Relaxed structures from a DFT study of EtSH adsorbed on hydroxylated tetragonal SrTiO3(001), SrO-ended, with 3.3 OH that bridge two Sr and 3.3 lattice OH per nm²

They can include metastable forms and reference structures, such as a clean host or a free molecule. Learned potentials proposed many of the starting structures, and made any amorphous part.

A slab (C2H22O64SSr24Ti16), relaxed in r2SCAN+rVV10 with the first 52 atoms held:
129
Lattice="11.0046 0 0 0 11.0046 0 0 0 34" pbc="T T F"
H 7.202 3.811 5.001
H 1.052 4.454 5.002
H 1.699 9.312 5
H 6.559 9.95 5.001
O 7.132 3.881 5.954
O 1.125 4.382 5.954
O 1.627 9.383 5.953
O 6.628 9.88 5.954
H 8.071 2.937 6.75
H 2.567 8.441 6.75
H 5.689 10.823 6.749
H 0.185 5.322 6.752
O 5.189 0.32 7.47
O 8.568 2.433 7.471
O 10.689 5.822 7.472
O 3.065 7.939 7.47
Sr 2.659 0.046 7.571
O 10.838 0.168 7.592
O 2.918 2.586 7.591
Sr 0.096 2.71 7.569
Sr 5.461 2.849 7.569
Sr 2.797 5.41 7.571
Sr 8.16 5.549 7.572
O 5.336 5.67 7.591
O 8.421 8.091 7.593
Sr 5.598 8.211 7.57
Sr 10.963 8.352 7.569
Sr 8.299 10.91 7.571
O 6.912 4.096 9.231
O 1.341 4.164 9.23
O 1.41 9.598 9.231
O 6.843 9.667 9.232
Ti 10.989 0.018 9.427
O 6.875 1.38 9.446
Ti 2.769 2.735 9.428
O 9.629 4.127 9.438
Ti 5.487 5.519 9.428
O 1.373 6.882 9.445
Ti 8.273 8.237 9.431
O 4.128 9.629 9.438
Ti 5.491 0.014 9.511
O 1.373 1.379 9.488
Ti 8.268 2.739 9.513
O 4.128 4.127 9.488
Ti 10.993 5.516 9.513
O 6.875 6.882 9.488
Ti 2.765 8.243 9.513
O 9.63 9.63 9.49
O 4.135 1.363 9.721
O 9.615 1.387 9.721
O 4.112 6.889 9.72
O 9.636 6.866 9.723
Sr 2.7 0.037 11.434
Sr 0.049 2.717 11.432
Sr 5.465 2.802 11.432
O 2.595 2.907 11.431
O 8.095 2.9 11.433
O 0.151 5.356 11.429
O 5.665 5.351 11.435
Sr 2.784 5.453 11.435
Sr 8.206 5.537 11.439
Sr 5.553 8.212 11.431
Sr 10.973 8.306 11.43
O 2.604 8.406 11.432
O 8.085 8.414 11.43
O 0.165 10.854 11.426
O 5.652 10.856 11.435
Sr 8.292 10.956 11.43
O 9.62 1.391 13.144
O 4.127 6.897 13.148
O 9.646 6.882 13.137
O 4.144 1.369 13.161
O 9.628 9.644 13.344
Ti 5.492 11.002 13.341
Ti 10.986 0.014 13.426
O 1.378 1.375 13.366
O 6.881 1.371 13.443
Ti 2.762 2.733 13.431
Ti 8.264 2.743 13.356
O 4.12 4.131 13.365
O 9.627 4.132 13.401
Ti 5.488 5.509 13.435
Ti 10.979 5.51 13.356
O 1.383 6.875 13.425
O 6.886 6.876 13.402
Ti 2.759 8.233 13.351
Ti 8.278 8.232 13.431
O 4.122 9.635 13.427
O 6.909 4.09 13.638
O 1.335 4.162 13.63
O 1.407 9.591 13.629
O 6.834 9.662 13.633
Sr 2.651 0.04 15.289
O 10.842 0.162 15.267
O 2.901 2.588 15.273
Sr 0.103 2.707 15.3
Sr 5.433 2.824 15.278
Sr 2.788 5.404 15.296
O 5.325 5.649 15.272
Sr 5.59 8.185 15.291
O 8.445 8.164 15.263
Sr 10.966 8.352 15.307
Sr 8.313 10.92 15.27
O 5.186 0.289 15.416
O 8.592 2.456 15.392
Sr 8.118 5.548 15.381
O 10.672 5.817 15.38
O 3.071 7.934 15.396
H 8.046 2.907 16.114
H 0.171 5.322 16.104
H 2.579 8.435 16.124
H 5.705 10.792 16.097
O 7.042 3.76 16.924
O 1.115 4.393 16.912
O 1.65 9.387 16.915
O 6.692 9.849 17.006
H 5.136 6.117 17.636
H 7.392 8.38 17.624
H 7.18 3.743 17.871
H 1.007 4.497 17.859
H 1.673 9.316 17.87
H 6.452 10.189 17.872
S 7.855 7.148 18.076
H 4.874 7.785 18.208
C 5.127 6.765 18.517
H 4.337 6.431 19.198
C 6.482 6.734 19.203
H 6.705 5.729 19.567
H 6.515 7.405 20.063

A slab (C2H22O64SSr24Ti16), relaxed in r2SCAN+rVV10 with the first 52 atoms held:
129
Lattice="11.0046 0 0 0 11.0046 0 0 0 34" pbc="T T F"
H 7.202 3.811 5.001
H 1.052 4.454 5.002
H 1.699 9.312 5
H 6.559 9.95 5.001
O 7.132 3.881 5.954
O 1.125 4.382 5.954
O 1.627 9.383 5.953
O 6.628 9.88 5.954
H 8.071 2.937 6.75
H 2.567 8.441 6.75
H 5.689 10.823 6.749
H 0.185 5.322 6.752
O 5.189 0.32 7.47
O 8.568 2.433 7.471
O 10.689 5.822 7.472
O 3.065 7.939 7.47
Sr 2.659 0.046 7.571
O 10.838 0.168 7.592
O 2.918 2.586 7.591
Sr 0.096 2.71 7.569
Sr 5.461 2.849 7.569
Sr 2.797 5.41 7.571
Sr 8.16 5.549 7.572
O 5.336 5.67 7.591
O 8.421 8.091 7.593
Sr 5.598 8.211 7.57
Sr 10.963 8.352 7.569
Sr 8.299 10.91 7.571
O 6.912 4.096 9.231
O 1.341 4.164 9.23
O 1.41 9.598 9.231
O 6.843 9.667 9.232
Ti 10.989 0.018 9.427
O 6.875 1.38 9.446
Ti 2.769 2.735 9.428
O 9.629 4.127 9.438
Ti 5.487 5.519 9.428
O 1.373 6.882 9.445
Ti 8.273 8.237 9.431
O 4.128 9.629 9.438
Ti 5.491 0.014 9.511
O 1.373 1.379 9.488
Ti 8.268 2.739 9.513
O 4.128 4.127 9.488
Ti 10.993 5.516 9.513
O 6.875 6.882 9.488
Ti 2.765 8.243 9.513
O 9.63 9.63 9.49
O 4.135 1.363 9.721
O 9.615 1.387 9.721
O 4.112 6.889 9.72
O 9.636 6.866 9.723
Sr 2.7 0.039 11.431
Sr 0.051 2.717 11.427
Sr 5.469 2.8 11.43
O 2.595 2.918 11.425
O 8.112 2.912 11.43
O 5.658 5.35 11.431
O 0.144 5.351 11.432
Sr 2.786 5.451 11.434
Sr 8.202 5.535 11.437
Sr 5.55 8.216 11.429
Sr 10.965 8.307 11.431
O 2.607 8.412 11.433
O 8.097 8.42 11.437
O 0.157 10.843 11.428
O 5.646 10.843 11.433
Sr 8.287 10.957 11.44
O 4.138 1.368 13.141
O 9.632 1.399 13.136
O 9.645 6.881 13.148
O 4.119 6.898 13.158
O 1.386 1.381 13.349
Ti 10.979 5.503 13.35
Ti 2.747 8.238 13.341
Ti 5.491 0.006 13.358
Ti 10.981 0.026 13.432
O 6.878 1.384 13.39
Ti 2.769 2.731 13.425
Ti 8.254 2.719 13.355
O 4.125 4.131 13.361
O 9.625 4.139 13.439
Ti 5.483 5.511 13.43
O 1.378 6.882 13.415
O 6.879 6.878 13.37
Ti 8.261 8.242 13.434
O 4.127 9.633 13.45
O 9.628 9.639 13.397
O 6.913 4.093 13.63
O 1.338 4.166 13.627
O 1.413 9.595 13.627
O 6.846 9.67 13.647
Sr 2.663 0.063 15.275
O 10.901 0.191 15.262
O 2.914 2.597 15.267
Sr 0.093 2.713 15.297
Sr 5.461 2.861 15.301
Sr 2.785 5.396 15.292
Sr 8.159 5.544 15.29
O 5.331 5.65 15.271
O 8.408 8.082 15.275
Sr 5.565 8.179 15.274
Sr 10.951 8.34 15.269
O 5.208 0.352 15.388
O 8.56 2.409 15.385
O 10.693 5.833 15.398
O 3.03 7.931 15.411
Sr 8.307 10.857 15.406
H 8.074 2.923 16.106
H 0.18 5.331 16.126
H 2.537 8.454 16.099
H 5.65 10.8 16.107
O 7.154 3.881 16.911
O 1.116 4.391 16.919
O 6.481 9.783 16.918
O 1.593 9.443 16.983
H 8.763 8.033 17.523
H 10.985 9.893 17.647
H 7.239 3.779 17.86
H 1.049 4.44 17.874
H 1.907 9.24 17.869
H 6.472 9.932 17.864
H 0.13 7.411 18.22
S 9.73 10.128 18.188
C 9.207 8.391 18.457
C 10.324 7.487 18.949
H 9.941 6.477 19.119
H 8.406 8.451 19.196
H 10.752 7.855 19.883

A slab (C2H22O64SSr24Ti16), relaxed in r2SCAN+rVV10 with the first 52 atoms held:
129
Lattice="11.0046 0 0 0 11.0046 0 0 0 34" pbc="T T F"
H 7.202 3.811 5.001
H 1.052 4.454 5.002
H 1.699 9.312 5
H 6.559 9.95 5.001
O 7.132 3.881 5.954
O 1.125 4.382 5.954
O 1.627 9.383 5.953
O 6.628 9.88 5.954
H 8.071 2.937 6.75
H 2.567 8.441 6.75
H 5.689 10.823 6.749
H 0.185 5.322 6.752
O 5.189 0.32 7.47
O 8.568 2.433 7.471
O 10.689 5.822 7.472
O 3.065 7.939 7.47
Sr 2.659 0.046 7.571
O 10.838 0.168 7.592
O 2.918 2.586 7.591
Sr 0.096 2.71 7.569
Sr 5.461 2.849 7.569
Sr 2.797 5.41 7.571
Sr 8.16 5.549 7.572
O 5.336 5.67 7.591
O 8.421 8.091 7.593
Sr 5.598 8.211 7.57
Sr 10.963 8.352 7.569
Sr 8.299 10.91 7.571
O 6.912 4.096 9.231
O 1.341 4.164 9.23
O 1.41 9.598 9.231
O 6.843 9.667 9.232
Ti 10.989 0.018 9.427
O 6.875 1.38 9.446
Ti 2.769 2.735 9.428
O 9.629 4.127 9.438
Ti 5.487 5.519 9.428
O 1.373 6.882 9.445
Ti 8.273 8.237 9.431
O 4.128 9.629 9.438
Ti 5.491 0.014 9.511
O 1.373 1.379 9.488
Ti 8.268 2.739 9.513
O 4.128 4.127 9.488
Ti 10.993 5.516 9.513
O 6.875 6.882 9.488
Ti 2.765 8.243 9.513
O 9.63 9.63 9.49
O 4.135 1.363 9.721
O 9.615 1.387 9.721
O 4.112 6.889 9.72
O 9.636 6.866 9.723
Sr 2.699 0.04 11.433
Sr 0.049 2.716 11.432
Sr 5.467 2.803 11.432
O 2.592 2.909 11.431
O 8.108 2.91 11.425
O 0.148 5.352 11.432
O 5.66 5.35 11.43
Sr 2.785 5.453 11.432
Sr 8.203 5.541 11.435
Sr 5.554 8.216 11.427
Sr 10.968 8.306 11.434
O 2.609 8.415 11.433
O 8.095 8.414 11.436
O 0.16 10.848 11.432
O 5.645 10.845 11.434
Sr 8.29 10.955 11.435
O 9.623 1.391 13.14
O 4.124 6.897 13.143
O 4.136 1.365 13.151
O 9.641 6.875 13.151
Ti 5.493 0.012 13.347
Ti 8.259 2.736 13.347
Ti 10.984 0.02 13.434
O 1.377 1.377 13.379
O 6.877 1.381 13.394
Ti 2.764 2.738 13.435
O 4.121 4.133 13.362
O 9.626 4.138 13.421
Ti 5.483 5.516 13.428
Ti 10.985 5.51 13.352
O 1.379 6.878 13.408
O 6.88 6.881 13.38
Ti 2.754 8.237 13.351
Ti 8.272 8.243 13.442
O 9.63 9.633 13.375
O 4.131 9.634 13.456
O 6.91 4.098 13.619
O 1.334 4.159 13.637
O 1.413 9.596 13.633
O 6.848 9.671 13.641
Sr 2.678 0.063 15.276
O 10.84 0.155 15.273
O 2.923 2.6 15.273
Sr 0.077 2.694 15.312
Sr 5.464 2.867 15.298
Sr 2.785 5.393 15.302
Sr 8.16 5.551 15.293
O 5.334 5.651 15.27
O 8.418 8.104 15.284
Sr 5.57 8.186 15.259
Sr 10.972 8.36 15.303
Sr 8.297 10.91 15.335
O 5.224 0.351 15.404
O 8.546 2.447 15.354
O 10.694 5.832 15.395
O 3.046 7.911 15.391
H 8.064 2.944 16.094
H 0.179 5.32 16.116
H 2.579 8.45 16.107
H 5.642 10.807 16.131
O 7.149 3.869 16.917
O 1.109 4.37 16.916
O 1.693 9.423 16.914
O 6.517 9.807 16.978
H 10.43 9.949 17.716
H 8.817 9.162 17.752
H 7.275 3.746 17.86
H 1.024 4.427 17.869
H 1.789 9.308 17.86
H 6.293 9.715 17.906
H 7.42 0.489 17.971
C 9.645 9.541 18.361
S 8.514 1.098 18.496
H 10.068 8.695 18.913
C 9.162 10.608 19.327
H 9.982 10.98 19.944
H 8.395 10.23 20.004

A slab (C2H22O64SSr24Ti16), relaxed in r2SCAN+rVV10 with the first 52 atoms held:
129
Lattice="11.0046 0 0 0 11.0046 0 0 0 34" pbc="T T F"
H 7.202 3.811 5.001
H 1.052 4.454 5.002
H 1.699 9.312 5
H 6.559 9.95 5.001
O 7.132 3.881 5.954
O 1.125 4.382 5.954
O 1.627 9.383 5.953
O 6.628 9.88 5.954
H 8.071 2.937 6.75
H 2.567 8.441 6.75
H 5.689 10.823 6.749
H 0.185 5.322 6.752
O 5.189 0.32 7.47
O 8.568 2.433 7.471
O 10.689 5.822 7.472
O 3.065 7.939 7.47
Sr 2.659 0.046 7.571
O 10.838 0.168 7.592
O 2.918 2.586 7.591
Sr 0.096 2.71 7.569
Sr 5.461 2.849 7.569
Sr 2.797 5.41 7.571
Sr 8.16 5.549 7.572
O 5.336 5.67 7.591
O 8.421 8.091 7.593
Sr 5.598 8.211 7.57
Sr 10.963 8.352 7.569
Sr 8.299 10.91 7.571
O 6.912 4.096 9.231
O 1.341 4.164 9.23
O 1.41 9.598 9.231
O 6.843 9.667 9.232
Ti 10.989 0.018 9.427
O 6.875 1.38 9.446
Ti 2.769 2.735 9.428
O 9.629 4.127 9.438
Ti 5.487 5.519 9.428
O 1.373 6.882 9.445
Ti 8.273 8.237 9.431
O 4.128 9.629 9.438
Ti 5.491 0.014 9.511
O 1.373 1.379 9.488
Ti 8.268 2.739 9.513
O 4.128 4.127 9.488
Ti 10.993 5.516 9.513
O 6.875 6.882 9.488
Ti 2.765 8.243 9.513
O 9.63 9.63 9.49
O 4.135 1.363 9.721
O 9.615 1.387 9.721
O 4.112 6.889 9.72
O 9.636 6.866 9.723
Sr 2.744 0.038 11.432
Sr 0.038 2.761 11.439
Sr 5.475 2.801 11.431
O 2.579 2.903 11.42
O 8.13 2.895 11.422
O 5.666 5.333 11.416
O 0.139 5.36 11.42
Sr 2.777 5.458 11.433
Sr 8.204 5.534 11.438
Sr 5.556 8.228 11.435
Sr 10.963 8.258 11.44
O 2.596 8.427 11.434
O 8.135 8.442 11.439
O 5.628 10.843 11.424
Sr 8.246 10.967 11.447
O 0.154 10.806 11.483
O 4.14 1.375 13.134
O 4.128 6.896 13.126
O 9.647 6.88 13.145
O 9.661 1.369 13.16
Ti 10.989 0.014 13.33
O 4.125 4.13 13.334
O 6.884 6.861 13.328
Ti 5.482 0.018 13.366
O 1.381 1.356 13.372
O 6.897 1.363 13.353
Ti 2.762 2.75 13.42
Ti 8.25 2.74 13.363
O 9.634 4.125 13.401
Ti 5.468 5.536 13.401
Ti 10.976 5.531 13.354
O 1.381 6.861 13.381
Ti 2.73 8.25 13.377
Ti 8.25 8.24 13.465
O 4.11 9.648 13.455
O 9.643 9.663 13.53
O 6.92 4.074 13.61
O 1.342 4.161 13.604
O 6.829 9.649 13.615
O 1.385 9.586 13.68
O 5.347 5.626 15.25
Sr 2.703 0.097 15.286
O 2.919 2.633 15.257
Sr 0.089 2.809 15.313
Sr 5.451 2.893 15.308
Sr 2.801 5.392 15.294
Sr 8.127 5.533 15.317
O 8.339 8.018 15.266
Sr 5.551 8.162 15.292
O 0.018 0.351 15.423
O 5.263 0.392 15.368
O 8.55 2.436 15.359
O 10.678 5.786 15.381
O 3.028 7.879 15.358
Sr 10.921 8.316 15.43
Sr 8.176 10.889 15.397
H 8.054 2.93 16.1
H 0.197 5.336 16.129
H 2.586 8.452 16.087
H 5.642 10.826 16.131
H 10.763 10.839 16.218
O 1.79 9.441 16.835
O 7.149 3.842 16.913
O 1.145 4.45 16.925
O 6.362 9.771 16.867
H 6.845 9.787 17.699
H 9.631 1.777 17.752
H 1.642 9.307 17.772
S 9.584 9.788 17.801
H 7.256 3.736 17.86
H 1.062 4.51 17.878
H 0.513 0.169 18.281
C 10.524 0.055 18.727
C 9.811 1.399 18.764
H 8.834 1.303 19.241
H 10.393 2.147 19.312
H 10.672 10.694 19.745
